DFT (PBEsol) run on Mg2Pb3GeSn2Se8 [#12] finished: enthalpy of mixing ΔH_mix from the Cmmm end members MgPb2SnSe4 and MgGe2SnSe4 = 1.774 meV/atom